{"compound": "PbSnSSe", "space_group": "R3m", "method": "GGA-PBEsol", "lowest zone-centre optic mode frequency (negative when imaginary) [cm⁻¹]": 44.99}
{"compound": "Ni4GeSi3", "space_group": "No. 146", "system": "(0001) plane strained biaxially by -3.6%, remaining dimensions unchanged", "method": "GGA-PBE", "D(E) averaged from about 0.2 eV below to about 0.2 eV above E_F [states/eV per atom]": 0.348, "energy difference ΔE with respect to the unstrained lattice [meV atom⁻¹]": 40.58, "average in-plane normal stress (+ tensile, − compressive) [GPa]": -16.57}
{"compound": "α-LiAlO2", "space_group": "No. 166", "system": "under biaxial strain of +2% in the (0001) plane", "method": "GGA-PBE", "strain perpendicular to the (0001) plane [%]": -0.440}
{"compound": "Al2Se3", "space_group": "No. 164", "system": "under uniaxial strain of +2.4% in the [1-100] direction", "method": "HSE06@PBE", "computed E_g^dir [eV]": 1.771, "lab value": "unstrained Al2Se3 (defect wurtzite, P63mc): band gap = 3.1 eV (300 K)"}
{"compound": "Sn2ZrTiO6", "space_group": "Fm-3m", "method": "MACE-MPA-0 (machine-learned potential)", "average volume per atom [A^3/atom]": 13.4}
{"compound": "GeSi2N4", "space_group": "P21/m", "system": "at 10 GPa", "method": "vdW-DF-C09", "computed band gap [eV]": 3.94}
{"compound": "BiNbO4", "space_group": "No. 65", "method": "GGA-PBE", "m_e* [mₑ]": 0.52}
{"compound": "GaAlN2", "space_group": "P3m1", "system": "+2% uniaxial strain along [11-20]", "method": "GGA-PBEsol", "static ε_r": 9.6}